Computed values

Crystal; Space group; Functional; Result
Ti3TaGa2C2; P3m1, #156; PET-MAD-S 1.6 (machine-learned potential); lowest optical phonon at the zone centre (negative if imaginary) 79.70 cm⁻¹
Pt5Cu; P4/mmm, #123; WC; density of states within about 0.2 eV of the Fermi level 1.507 states/eV per atom
Ta7W; Cmmm, #65; DFT (PBEsol); lowest optical phonon at the zone centre (negative if imaginary) 101.9 cm⁻¹
ordered Al1.5In0.5SiS; C2, #5; mBEEF; energy of mixing from Al2SiS and In2SiS in the I-42d structure -1.980 meV/atom